Relaxed structures from a DFT study of interstitial Li at the C core of the Frank partial of vacancy type in SiC (P63mc)

They can include metastable forms and reference structures, such as a clean host or a free molecule. Learned potentials proposed many of the starting structures, and made any amorphous part.

The defect in the dipole's cell (C360LiSi360, net moment 1 μB), relaxed in r2SCAN:
721
Lattice="15.9459 -19.0004 0.0069 16.0182 19.0004 0.1043 0 0 12.3107" pbc="T T T"
C 15.936 -9.076 0.035
Si 14.178 -8.368 0.029
Si 19.471 -8.432 0.049
Si 10.666 -5.603 0.04
Si 7.118 5.766 0.05
C 21.25 -8.991 0.05
C 14.195 -6.49 0.054
C 19.48 -6.545 0.07
Si 15.981 -5.929 0.069
Si 21.234 -5.863 0.073
C 16.031 -4.06 0.102
C 21.253 -3.998 0.091
C 10.716 -3.764 0.102
Si 17.794 -3.437 0.106
Si 12.545 -3.327 0.109
C 17.878 -1.565 0.142
Si 16.137 -0.936 0.149
Si 21.36 -0.914 0.145
C 11.046 0.935 0.142
C 14.301 3.413 0.133
C 19.496 3.421 0.145
Si 10.761 3.806 0.098
Si 21.251 3.988 0.141
Si 16.038 4.057 0.133
C 10.706 5.648 0.081
C 21.278 5.848 0.105
C 16.015 5.931 0.109
Si 12.471 6.395 0.094
Si 17.774 6.569 0.108
C 7.126 7.669 0.054
C 12.474 8.268 0.081
C 17.77 8.46 0.09
Si 10.663 8.692 0.072
Si 15.993 9.077 0.086
C 12.689 -1.499 0.189
Si 10.943 -0.862 0.183
C 16.135 0.93 0.177
Si 14.399 1.55 0.177
Si 19.543 1.55 0.21
C 21.279 0.916 0.296
C 8.257 0.102 0.577
C 25.261 0.46 1.348
Si 6.143 0.214 1.415
C 16.777 -16.757 1.49
C 18.617 -14.202 1.532
C 13.234 -14.041 1.511
Si 15.032 -13.491 1.524
C 15.043 -11.574 1.549
C 9.732 -11.104 1.528
Si 13.288 -10.827 1.544
C 7.943 -8.395 1.516
C 6.151 -5.695 1.501
Si 7.96 -5.255 1.498
C 7.978 -3.353 1.48
C 2.592 -2.923 1.475
Si 4.405 -2.339 1.477
Si 24.23 -1.103 1.538
C 4.362 -0.384 1.452
Si 0.77 0.32 1.457
Si 27.184 0.53 1.486
C 6.311 2.271 1.51
Si 2.658 2.876 1.496
Si 20.406 -13.514 1.553
C 20.401 -11.586 1.573
Si 18.607 -10.996 1.565
C 18.598 -9.096 1.582
C 13.268 -8.937 1.562
C 23.924 -8.741 1.595
Si 16.829 -8.457 1.58
Si 22.117 -8.302 1.594
Si 11.516 -8.16 1.553
C 16.844 -6.569 1.604
C 22.117 -6.435 1.608
C 11.524 -6.286 1.577
Si 18.609 -5.936 1.613
Si 13.34 -5.835 1.597
Si 23.864 -5.708 1.598
C 18.648 -4.064 1.638
C 13.399 -3.986 1.639
C 23.843 -3.889 1.596
Si 15.181 -3.416 1.645
Si 20.397 -3.403 1.638
Si 9.819 -3.057 1.621
Si 25.496 -2.976 1.592
C 29.103 -2.935 1.573
C 30.881 -0.309 1.556
C 27.366 2.519 1.571
Si 29.187 3.024 1.588
Si 8.05 3.285 1.577
Si 23.879 3.798 1.578
C 8.027 5.215 1.591
C 23.935 5.644 1.593
C 13.373 5.844 1.639
Si 25.756 6 1.609
Si 9.778 6.106 1.617
Si 15.128 6.536 1.643
Si 20.418 6.505 1.642
C 9.797 7.99 1.611
Si 7.982 8.382 1.594
C 15.124 8.423 1.627
C 20.418 8.387 1.626
Si 23.995 8.717 1.618
Si 13.332 8.946 1.62
Si 18.655 9.07 1.627
C 13.319 10.845 1.604
C 18.636 10.966 1.613
Si 11.51 11.302 1.597
Si 22.196 11.4 1.617
Si 16.852 11.626 1.608
C 11.493 13.216 1.588
C 16.827 13.546 1.592
Si 13.212 14.087 1.584
Si 18.619 14.154 1.595
Si 14.961 16.751 1.569
C 15.28 -1.551 1.687
C 20.494 -1.543 1.678
Si 13.546 -0.915 1.703
Si 18.735 -0.937 1.684
C 13.532 0.931 1.708
C 18.701 0.928 1.739
Si 11.772 1.508 1.71
Si 16.963 1.562 1.712
C 11.67 3.329 1.655
C 16.901 3.439 1.676
C 22.095 3.358 1.684
Si 13.409 3.989 1.663
Si 18.645 4.054 1.678
C 18.644 5.93 1.651
C 9.931 -1.232 1.8
Si 22.171 1.513 1.872
C 8.596 -0.255 2.005
C 7.172 -0.657 2.739
Si 24.48 1.274 2.833
C 14.038 -16.694 3.02
Si 15.87 -16.1 3.034
C 8.83 -5.965 3.047
Si 5.288 -4.98 3.035
C 5.3 -3.053 3.014
Si 7.124 -2.571 2.978
C 1.676 -0.333 3.003
Si 3.499 0.295 2.998
C 3.569 2.231 3.033
C 15.913 -14.175 3.06
Si 17.712 -13.557 3.074
Si 12.383 -13.301 3.054
C 17.718 -11.638 3.098
C 12.385 -11.389 3.079
Si 15.943 -10.971 3.093
Si 21.265 -10.884 3.118
Si 10.638 -10.576 3.071
C 15.936 -9.077 3.113
C 21.253 -8.995 3.128
C 10.6 -8.688 3.084
Si 14.179 -8.369 3.107
Si 19.473 -8.434 3.127
Si 24.798 -8.036 3.135
Si 8.846 -7.862 3.057
C 14.198 -6.492 3.132
C 19.482 -6.547 3.147
C 24.799 -6.166 3.136
Si 15.983 -5.93 3.146
Si 21.235 -5.864 3.15
Si 10.662 -5.587 3.113
Si 26.519 -5.266 3.134
Si 22.991 -3.315 3.134
C 26.491 -3.337 3.129
Si 28.153 -2.334 3.107
C 23.159 -1.419 3.108
C 28.056 -0.271 3.05
Si 29.953 0.354 3.091
Si 5.391 2.913 3.051
C 8.975 2.852 3.145
C 24.699 3.091 3.096
Si 26.544 3.322 3.119
C 5.38 4.873 3.085
C 26.603 5.244 3.144
Si 7.121 5.744 3.122
Si 23.077 6.326 3.144
C 7.128 7.655 3.128
Si 10.66 8.686 3.149
C 10.663 10.567 3.136
C 15.971 10.978 3.149
Si 14.172 11.552 3.141
C 14.14 13.492 3.127
C 19.508 13.485 3.137
Si 15.918 14.181 3.128
C 15.886 16.11 3.114
Si 17.702 16.74 3.117
C 16.033 -4.06 3.177
C 21.254 -3.999 3.168
C 10.707 -3.728 3.164
Si 17.795 -3.437 3.182
Si 12.547 -3.342 3.179
C 17.876 -1.563 3.218
C 12.684 -1.514 3.245
Si 16.134 -0.934 3.222
Si 21.363 -0.913 3.221
C 16.115 0.932 3.241
Si 14.371 1.55 3.237
C 14.294 3.411 3.205
C 19.498 3.421 3.221
Si 10.727 3.745 3.184
Si 21.252 3.988 3.218
Si 16.034 4.055 3.207
C 10.687 5.606 3.163
C 21.279 5.849 3.183
C 16.012 5.929 3.186
Si 12.459 6.377 3.173
Si 17.772 6.568 3.186
C 23.078 8.199 3.155
C 12.469 8.256 3.16
C 17.769 8.459 3.169
Si 21.321 8.948 3.163
Si 15.992 9.075 3.164
C 21.299 10.836 3.157
Si 19.529 11.571 3.151
Si 10.97 -0.884 3.294
C 10.989 0.907 3.287
Si 19.546 1.551 3.285
C 21.282 0.916 3.372
Si 9.163 0.998 3.362
Si 6.34 0.198 4.377
C 25.26 0.46 4.426
C 7.988 -3.337 4.534
Si 4.435 -2.325 4.54
C 4.473 -0.372 4.481
Si 0.768 0.32 4.542
C 16.776 -16.756 4.572
C 18.616 -14.201 4.611
C 13.234 -14.041 4.589
Si 15.032 -13.49 4.602
Si 20.405 -13.516 4.629
C 15.043 -11.573 4.627
C 9.731 -11.105 4.605
Si 18.607 -10.996 4.642
Si 13.287 -10.826 4.622
C 13.267 -8.935 4.639
C 7.944 -8.394 4.595
Si 11.515 -8.154 4.628
C 11.521 -6.274 4.649
C 6.158 -5.688 4.577
Si 7.966 -5.241 4.571
C 2.61 -2.912 4.551
Si 24.229 -1.103 4.616
C 30.879 -0.309 4.64
Si 27.184 0.53 4.565
C 6.345 2.275 4.572
C 27.365 2.519 4.649
Si 2.658 2.877 4.575
Si 14.96 16.752 4.65
C 20.401 -11.587 4.65
C 18.598 -9.097 4.66
C 23.925 -8.742 4.671
Si 16.83 -8.458 4.657
Si 22.118 -8.303 4.671
C 16.846 -6.569 4.68
C 22.117 -6.435 4.686
Si 18.611 -5.936 4.689
Si 13.341 -5.835 4.673
Si 23.864 -5.708 4.676
C 18.65 -4.064 4.713
C 13.399 -3.986 4.713
C 23.843 -3.888 4.674
Si 15.184 -3.418 4.72
Si 20.398 -3.404 4.714
Si 9.814 -3.018 4.7
Si 25.496 -2.975 4.67
C 29.103 -2.934 4.652
Si 29.186 3.025 4.666
Si 8.038 3.299 4.674
C 11.675 3.32 4.731
C 16.902 3.439 4.747
Si 23.879 3.798 4.656
Si 13.41 3.99 4.737
C 8.031 5.215 4.67
C 23.934 5.644 4.671
C 13.372 5.842 4.716
C 18.645 5.93 4.728
Si 25.755 5.999 4.687
Si 9.778 6.101 4.696
Si 15.127 6.536 4.72
Si 20.418 6.505 4.72
C 9.798 7.985 4.687
Si 7.983 8.38 4.666
C 15.124 8.422 4.705
C 20.418 8.386 4.706
Si 23.995 8.717 4.697
Si 13.33 8.943 4.697
Si 18.655 9.071 4.705
C 13.318 10.843 4.681
C 18.637 10.968 4.694
Si 11.51 11.301 4.674
Si 22.199 11.404 4.694
Si 16.854 11.628 4.685
C 11.493 13.216 4.666
C 16.832 13.55 4.671
Si 13.212 14.088 4.662
Si 18.627 14.163 4.671
C 15.278 -1.553 4.758
C 20.498 -1.544 4.752
Si 13.547 -0.916 4.776
Si 18.739 -0.937 4.756
C 13.55 0.928 4.784
C 18.701 0.928 4.808
Si 11.801 1.501 4.81
Si 16.964 1.563 4.776
C 22.095 3.358 4.762
Si 18.646 4.054 4.753
C 9.947 -1.183 4.875
Si 22.171 1.513 4.95
C 8.763 -0.078 5.118
C 7.291 -0.568 5.763
Si 24.479 1.274 5.911
Si 7.179 -2.521 6.026
Si 3.569 0.3 6.048
C 14.039 -16.693 6.099
Si 15.871 -16.099 6.113
C 15.913 -14.174 6.138
Si 12.383 -13.3 6.132
Si 10.637 -10.575 6.147
Si 8.849 -7.856 6.134
C 8.834 -5.957 6.121
Si 5.309 -4.957 6.109
C 5.341 -3.012 6.084
C 1.716 -0.327 6.069
C 28.056 -0.27 6.129
C 3.59 2.234 6.105
Si 5.41 2.906 6.121
Si 17.712 -13.556 6.151
C 17.717 -11.638 6.176
C 12.385 -11.388 6.156
Si 15.943 -10.971 6.171
Si 21.263 -10.879 6.193
C 15.937 -9.076 6.19
C 21.251 -8.992 6.205
C 10.599 -8.687 6.158
Si 14.18 -8.369 6.184
Si 19.472 -8.432 6.204
Si 24.798 -8.034 6.211
C 14.2 -6.493 6.207
C 19.48 -6.545 6.226
C 24.799 -6.165 6.214
Si 15.984 -5.931 6.221
Si 21.234 -5.863 6.227
Si 10.664 -5.574 6.187
Si 26.519 -5.265 6.211
C 21.253 -3.998 6.246
C 10.709 -3.707 6.234
Si 22.991 -3.315 6.212
C 26.491 -3.336 6.207
Si 28.153 -2.333 6.185
C 23.158 -1.419 6.186
Si 29.954 0.355 6.171
C 8.997 2.878 6.236
C 24.699 3.092 6.174
Si 26.544 3.323 6.197
C 5.385 4.873 6.158
C 26.602 5.244 6.222
C 10.693 5.614 6.242
Si 7.117 5.761 6.193
Si 23.077 6.327 6.222
C 7.126 7.666 6.199
C 23.078 8.201 6.234
C 12.47 8.259 6.238
C 17.77 8.461 6.247
Si 10.661 8.689 6.224
Si 21.322 8.951 6.241
Si 15.993 9.078 6.241
C 10.663 10.569 6.212
C 21.302 10.841 6.235
C 15.973 10.981 6.226
Si 14.173 11.554 6.218
Si 19.536 11.581 6.228
C 14.144 13.495 6.204
C 19.524 13.501 6.213
Si 15.923 14.186 6.205
C 15.896 16.116 6.191
Si 17.719 16.747 6.191
C 16.037 -4.061 6.25
Si 17.799 -3.437 6.257
Si 12.553 -3.335 6.255
C 17.887 -1.565 6.288
C 12.697 -1.508 6.321
Si 16.149 -0.935 6.29
Si 21.361 -0.914 6.299
C 16.139 0.931 6.309
Si 14.405 1.554 6.305
C 14.305 3.415 6.275
C 19.497 3.421 6.297
Si 10.745 3.756 6.265
Si 21.252 3.988 6.296
Si 16.041 4.058 6.281
C 21.279 5.849 6.261
C 16.016 5.932 6.262
Si 12.463 6.381 6.251
Si 17.775 6.57 6.263
Si 10.984 -0.863 6.379
C 11.053 0.928 6.398
C 21.28 0.916 6.448
Si 19.544 1.55 6.36
Si 9.238 1.042 6.532
Si 6.391 0.243 7.467
C 25.259 0.461 7.504
C 16.785 -16.754 7.647
Si 7.974 -5.231 7.645
C 8.004 -3.323 7.603
C 2.627 -2.902 7.626
Si 4.456 -2.308 7.61
C 4.516 -0.357 7.559
Si 0.791 0.323 7.612
Si 27.183 0.531 7.643
Si 2.668 2.877 7.648
C 18.62 -14.201 7.686
C 13.234 -14.039 7.667
Si 15.032 -13.489 7.68
Si 20.407 -13.514 7.703
C 15.043 -11.572 7.705
C 20.401 -11.584 7.726
C 9.731 -11.103 7.683
Si 18.607 -10.994 7.719
Si 13.287 -10.826 7.699
C 18.597 -9.095 7.738
C 13.268 -8.936 7.716
C 23.924 -8.736 7.748
Si 16.829 -8.456 7.735
C 7.945 -8.389 7.672
Si 22.116 -8.299 7.748
Si 11.517 -8.158 7.7
C 11.526 -6.283 7.714
Si 13.343 -5.836 7.747
C 6.165 -5.677 7.654
Si 25.495 -2.975 7.748
C 29.107 -2.932 7.729
Si 24.228 -1.103 7.694
C 30.893 -0.306 7.713
C 6.37 2.299 7.657
C 27.365 2.519 7.727
Si 29.186 3.026 7.744
Si 8.058 3.357 7.742
Si 23.878 3.798 7.734
C 8.025 5.256 7.74
C 23.934 5.644 7.749
Si 7.981 8.389 7.741
C 11.494 13.218 7.743
C 16.839 13.556 7.747
Si 13.214 14.09 7.739
Si 18.636 14.171 7.748
Si 14.967 16.755 7.725
C 16.844 -6.568 7.759
C 22.116 -6.432 7.764
Si 18.609 -5.935 7.767
Si 23.863 -5.707 7.753
C 18.648 -4.063 7.792
C 13.408 -3.988 7.783
C 23.843 -3.888 7.751
Si 15.191 -3.419 7.793
Si 20.397 -3.403 7.793
Si 9.83 -3.005 7.786
C 15.311 -1.556 7.823
C 20.496 -1.544 7.831
Si 13.592 -0.913 7.839
Si 18.737 -0.938 7.836
C 13.617 0.932 7.85
C 11.708 3.342 7.804
C 16.903 3.439 7.826
C 22.094 3.358 7.84
Si 13.433 4.002 7.812
Si 18.647 4.054 7.831
C 13.384 5.853 7.794
C 18.646 5.93 7.805
Si 25.755 6 7.765
Si 9.783 6.118 7.771
Si 15.135 6.541 7.797
Si 20.418 6.506 7.798
C 9.797 7.998 7.763
C 15.127 8.427 7.782
C 20.419 8.389 7.783
Si 23.996 8.72 7.774
Si 13.333 8.948 7.773
Si 18.657 9.075 7.782
C 13.32 10.847 7.758
C 18.641 10.974 7.769
Si 11.511 11.304 7.75
Si 22.202 11.411 7.771
Si 16.857 11.633 7.762
C 18.704 0.926 7.887
Si 11.893 1.528 7.878
Si 16.969 1.561 7.855
C 9.971 -1.163 7.96
Si 22.168 1.513 8.028
C 8.805 -0.049 8.287
C 7.328 -0.553 8.878
Si 24.478 1.274 8.989
Si 7.171 -2.54 9.089
C 1.729 -0.325 9.145
Si 3.584 0.306 9.123
C 14.04 -16.693 9.174
Si 15.873 -16.098 9.187
C 15.915 -14.174 9.215
Si 17.714 -13.556 9.228
Si 12.382 -13.299 9.209
C 12.384 -11.387 9.234
Si 15.943 -10.97 9.249
Si 10.637 -10.572 9.225
C 10.6 -8.682 9.236
Si 8.846 -7.851 9.213
C 8.831 -5.948 9.203
Si 10.672 -5.596 9.25
Si 5.31 -4.956 9.187
C 5.341 -3.008 9.162
C 28.058 -0.27 9.204
Si 29.957 0.356 9.244
C 3.598 2.238 9.182
Si 5.414 2.924 9.194
C 5.387 4.883 9.234
C 17.719 -11.637 9.253
Si 21.26 -10.872 9.271
C 15.936 -9.075 9.268
C 21.248 -8.987 9.283
Si 14.178 -8.367 9.262
Si 19.47 -8.43 9.282
Si 24.797 -8.033 9.29
C 14.196 -6.489 9.287
C 19.478 -6.543 9.304
C 24.798 -6.164 9.291
Si 15.981 -5.929 9.301
Si 21.233 -5.862 9.305
Si 26.519 -5.265 9.288
C 16.032 -4.06 9.333
C 21.253 -3.997 9.324
C 10.73 -3.756 9.28
Si 17.796 -3.437 9.338
Si 12.564 -3.331 9.323
Si 22.99 -3.314 9.29
C 26.491 -3.336 9.284
Si 28.154 -2.332 9.262
C 23.157 -1.418 9.264
C 9.04 2.988 9.272
C 24.698 3.092 9.252
Si 26.543 3.323 9.274
Si 10.778 3.8 9.33
C 26.602 5.245 9.3
C 10.71 5.645 9.316
Si 7.111 5.787 9.266
C 21.279 5.849 9.338
C 16.019 5.933 9.34
Si 23.076 6.327 9.299
Si 12.474 6.396 9.328
Si 17.777 6.57 9.34
C 7.122 7.684 9.275
C 23.078 8.201 9.31
C 12.474 8.269 9.315
C 17.771 8.462 9.322
Si 10.664 8.695 9.301
Si 21.323 8.954 9.318
Si 15.995 9.08 9.318
C 10.663 10.574 9.29
C 21.304 10.846 9.312
C 15.974 10.983 9.303
Si 14.174 11.556 9.295
Si 19.537 11.582 9.306
C 14.145 13.497 9.28
C 19.526 13.504 9.292
Si 15.926 14.188 9.282
C 15.901 16.118 9.267
Si 17.726 16.75 9.265
C 17.883 -1.566 9.373
C 12.762 -1.511 9.361
Si 11.06 -0.859 9.441
Si 16.143 -0.938 9.377
Si 21.36 -0.914 9.378
C 11.168 0.944 9.425
C 16.15 0.928 9.396
Si 19.541 1.549 9.441
Si 14.423 1.551 9.392
C 14.309 3.415 9.359
C 19.495 3.42 9.377
Si 21.251 3.988 9.374
Si 16.044 4.058 9.362
C 21.278 0.915 9.528
Si 9.39 1.204 9.585
Si 6.335 0.331 10.647
C 25.259 0.46 10.581
C 16.782 -16.755 10.721
C 13.234 -14.04 10.744
C 7.944 -8.393 10.748
C 6.167 -5.671 10.734
Si 7.975 -5.212 10.733
C 8.014 -3.269 10.712
C 2.624 -2.902 10.705
Si 4.454 -2.315 10.697
Li 8.39 -0.939 10.69
C 4.508 -0.355 10.658
Si 0.782 0.323 10.683
Si 27.184 0.531 10.719
C 6.367 2.331 10.742
Si 2.665 2.877 10.724
C 18.621 -14.201 10.764
Si 15.032 -13.49 10.757
Si 20.409 -13.512 10.783
C 15.043 -11.573 10.782
C 20.403 -11.583 10.804
C 9.732 -11.103 10.76
Si 18.608 -10.994 10.798
Si 13.287 -10.826 10.777
C 18.597 -9.095 10.815
C 13.267 -8.936 10.794
C 23.922 -8.736 10.828
Si 16.829 -8.456 10.813
Si 22.115 -8.299 10.826
Si 11.516 -8.156 10.781
C 16.843 -6.568 10.837
C 22.115 -6.432 10.841
C 11.521 -6.279 10.8
Si 18.608 -5.935 10.846
Si 13.337 -5.83 10.83
Si 23.863 -5.707 10.831
C 23.843 -3.888 10.829
Si 9.918 -3.067 10.842
Si 25.496 -2.975 10.825
C 29.106 -2.933 10.805
Si 24.228 -1.103 10.771
C 30.888 -0.307 10.786
C 27.366 2.519 10.804
Si 29.187 3.025 10.82
Si 8.067 3.412 10.796
Si 23.878 3.798 10.811
C 8.02 5.29 10.809
C 23.934 5.644 10.826
Si 25.755 6.001 10.842
Si 9.786 6.132 10.846
C 9.798 8.007 10.84
Si 7.98 8.389 10.824
C 13.32 10.848 10.836
C 18.639 10.971 10.844
Si 11.51 11.304 10.829
Si 22.205 11.412 10.849
Si 16.856 11.631 10.84
C 11.494 13.218 10.821
C 16.836 13.555 10.825
Si 13.214 14.09 10.816
Si 18.633 14.168 10.826
Si 14.966 16.754 10.8
C 18.647 -4.063 10.872
C 13.396 -3.979 10.871
Si 15.183 -3.417 10.878
Si 20.396 -3.403 10.871
C 15.29 -1.556 10.919
C 20.495 -1.544 10.911
C 10.234 -1.337 10.937
Si 13.557 -0.923 10.938
Si 18.735 -0.938 10.918
C 13.628 0.924 10.942
Si 16.965 1.56 10.944
C 11.706 3.345 10.888
C 16.901 3.438 10.909
C 22.094 3.358 10.918
Si 13.433 4.004 10.894
Si 18.646 4.054 10.911
C 13.385 5.856 10.872
C 18.645 5.93 10.884
Si 15.136 6.542 10.875
Si 20.418 6.505 10.875
C 15.128 8.428 10.859
C 20.419 8.387 10.859
Si 23.995 8.718 10.851
Si 13.335 8.952 10.852
Si 18.656 9.073 10.859
C 18.702 0.927 10.971
Si 11.919 1.526 10.951
Si 22.169 1.513 11.106
Si 9.317 1.241 11.976
Si 24.479 1.274 12.066
C 7.066 -0.529 12.241
C 1.696 -0.331 12.218
Si 3.529 0.301 12.211
C 14.039 -16.694 12.251
Si 15.871 -16.1 12.264
C 15.915 -14.175 12.292
Si 17.714 -13.557 12.306
Si 12.383 -13.3 12.287
C 17.718 -11.638 12.331
C 12.385 -11.388 12.312
Si 15.943 -10.971 12.326
Si 10.638 -10.574 12.303
C 10.6 -8.684 12.315
Si 8.844 -7.858 12.288
C 8.827 -5.96 12.279
Si 5.291 -4.976 12.269
C 5.302 -3.04 12.253
Si 7.118 -2.574 12.269
Si 28.154 -2.333 12.339
C 23.157 -1.419 12.342
C 28.057 -0.271 12.281
Si 29.955 0.354 12.321
C 3.582 2.234 12.259
Si 5.398 2.922 12.289
C 9.025 3.011 12.339
C 24.699 3.092 12.329
C 5.385 4.879 12.317
C 15.892 16.113 12.343
Si 17.711 16.743 12.343
Si 21.263 -10.878 12.352
Si 24.797 -8.035 12.369
C 24.798 -6.165 12.369
Si 26.519 -5.266 12.366
Si 22.99 -3.315 12.367
C 26.491 -3.337 12.361
Si 26.544 3.323 12.352
C 26.603 5.244 12.377
Si 23.076 6.326 12.377
C 23.077 8.2 12.387
Si 21.322 8.95 12.394
C 10.663 10.571 12.369
C 21.301 10.841 12.386
C 15.972 10.98 12.38
Si 14.173 11.554 12.374
Si 19.531 11.573 12.383
C 14.142 13.494 12.358
C 19.511 13.489 12.37
Si 15.92 14.184 12.36
